[MACE-MPA-0 (machine-learned potential)] BaCa3O4 [#65]: volume per atom = 16 Å³ per atom